Calculated properties

| formula | symmetry | system | method | remark | result |
|---|---|---|---|---|---|
| CO–TiSi2(131) adsorption system (Strukturbericht C54 substrate, Si/Ti termination, Miller indices in the a < b < c setting) | - | - | optB88-vdW//rev-vdW-DF2 | the same calculation in rev-vdW-DF2 missed its lab check on binding energies | free energy of adsorption with harmonic vibrational contributions at 200 °C and 10 Pa -0.59 eV; free energy of adsorption with harmonic vibrational contributions at 300 °C and 10 Pa -0.35 eV; free energy of adsorption with harmonic vibrational contributions at 400 °C and 10 Pa -0.10 eV |
| SiMe3(NMe2) adsorbed on Si(100)-(2×1), with one NH2 and one H on each dimer, and every NH2 on the same side of the row | - | associative (non-dissociative) adsorption at 0.85 nm⁻² | r2SCAN+rVV10 | not checked against measurements | binding energy to the surface (negative if bound) -0.55 eV |
| ZrNiAl | P-62m | r2SCAN-relaxed structure | r2SCAN + Boltzmann transport with a constant mean free path | this method missed its lab check; so anisotropic that a polycrystal's value can lie far from the mean | normal Hall coefficient at 295 K (low field along a, negative for n-type conduction) -0.772 ×10⁻¹⁰ m³/C; low-field ordinary Hall coeff. (295 K, B ∥ c, n-type negative) 73.9 ×10⁻¹⁰ m³/C; ordinary Hall effect (OHE) coefficient averaged over orientations at 295 K (weak field, negative for electrons) 24.1 ×10⁻¹⁰ m³/C |
| isolated Mo adatom on Ir(111) under 3% biaxial tensile strain | - | - | RPBE | not checked against measurements | lowest hopping diffusion barrier 0.605 eV |